{"formula": "dissociative ionization of gaseous SnBr4 into SnBr3 + Br⁺ + 2 e⁻ by electron impact", "xc": "B2GP-PLYP-D3(BJ)//ωB97X-D3(BJ)", "remark": "not checked against measurements", "thermochemical reaction threshold ΔE(0 K) [eV]": 14.60}
{"formula": "GaCl3 on hydroxylated w-ZnO(0001) with 5.6 bridge-bonded OH per nm²", "case": "coverage 0.92 per nm², reacted: split into GaCl2 (on O and Zn) and Cl (on Zn), 1 Ga-Cl bond opened", "xc": "r²SCAN+rVV10", "remark": "not checked against measurements; the slab has an unscreened polarization field; counts from the monomer, though the vapour can be largely dimers; other products may be lower", "ΔE_ads, reactive, from the gas phase (exothermic < 0) [eV]": -4.16}
{"formula": "gaseous CoCpCl", "xc": "ωB97X-D3(BJ)", "dipole moment [D]": 3.73}
{"formula": "hexagonal Mg2Ga", "sg": "P-62c, hexagonal", "case": "at the r2SCAN equilibrium geometry", "xc": "HSE06 + Boltzmann transport with a constant mean free path", "remark": "not checked against measurements", "Δρ⊥/ρ0 (orbital, averaged over three axes, Bλ = 100 T·nm) [%]": 6.0, "Δρ⊥/ρ0 (orbital, averaged over three axes, Bλ = 1000 T·nm) [%]": 110, "three-axis-averaged longitudinal orbital magnetoresistance at Bλ = 100 T·nm [%]": 2.4, "three-axis-averaged longitudinal orbital magnetoresistance at Bλ = 1000 T·nm [%]": 27}
{"formula": "Hf0.25Zr0.75O2 (Pca2₁) doped with Ge at 6.25% of the cation sublattice", "case": "no applied stress, one quasirandom Zr23Hf7Ge2O64 supercell, single-domain homogeneous reversal by way of the T phase (P4_2/nmc)", "xc": "r2SCAN meta-GGA", "remark": "the same calculation in r2SCAN+rVV10 missed its lab check; real films switch at far lower fields", "ideal coercive field from the steepest point of the switching energy profile, forward [MV/cm]": 7.3, "ideal coercive field from the steepest point of the switching energy profile, backward [MV/cm]": 5.7}
{"formula": "gaseous PdCp(OH)", "case": "name: (cyclopentadienyl)(hydroxo)palladium", "xc": "PBE0-D3(BJ)//ωB97X-D3(BJ)", "remark": "a ground state's spin is unsure", "electronic energy difference (singlet minus triplet) [eV]": 0.16}
{"formula": "C", "sg": "Fd-3m", "case": "H on C's site", "xc": "DD-RSH-CAM", "dNN(H–C) at q = -2 [Å]": 1.11, "off-centre displacement of the H atom at charge -2 [Å]": 0.55}
{"formula": "H + Ti system (two neutral atoms in free space)", "case": "lowest electronic state located, positive if the negative end points away from Ti", "xc": "scalar-relativistic r²SCAN", "μ at 0.6 Å separation [D]": 1.03, "μ at 0.7 Å separation [D]": 1.22, "μ at 0.8 Å separation [D]": 1.26, "μ at 0.9 Å separation [D]": 1.24, "μ at 1 Å separation [D]": 1.26, "μ at 1.1 Å separation [D]": 1.30}
{"formula": "orthorhombic TiSi2", "sg": "Fddd, orthorhombic", "case": "C54 phase, b < a < c, uniaxial tension along [110], all other stress components relaxed", "xc": "r2SCAN meta-GGA", "transverse strain perpendicular to the loading direction and to [001] at 17.5% tensile strain [%]": 0.6}
{"formula": "amorphous In-Ga-Zn oxide (In:Ga:Zn = 2:3:1)", "case": "Ga atom (bonded to 5 O; to 4 O without the defect; 3.64 Å from the defect) at an O vacancy holding one H (charge +1; as H on metal; the missing O was bonded to 1 In, 2 Ga and 1 Zn; nearest metals Ga at 2.0 Å, Ga at 2.2 Å, Zn at 2.2 Å, In at 2.6 Å and Ga at 2.9 Å)", "xc": "r2SCAN meta-GGA", "remark": "such values missed their lab check; a learned potential made the glass; includes a lasting rearrangement of the glass", "⁷¹Ga C_Q [MHz]": 17.7, "quadrupolar asymmetry parameter ηQ": 0.13}
{"formula": "dissociation of SiCl2N(C(CH3)(NCH(CH3)2))(CH(CH3)2)* into SiClN(C(CH3)(NCH(CH3)2))(CH(CH3)2)* and Cl* on Co/Si-terminated CoSi(100)", "xc": "RPBE//rev-vdW-DF2", "remark": "not checked against measurements", "reaction energy with each species adsorbed separately [eV]": -0.04}
{"formula": "a free-standing (100) film of 6 cation layers cut from monoclinic (P21/c) HfO2", "case": "at -3% biaxial strain, bare", "xc": "r²SCAN+rVV10", "remark": "not checked against measurements", "effective coordination number in cation layer 1 from the surface, averaged over both faces": 5.5, "effective coordination number in cation layer 2 from the surface, averaged over both faces": 6.8, "effective coordination number in cation layer 3 from the surface, averaged over both faces": 6.8}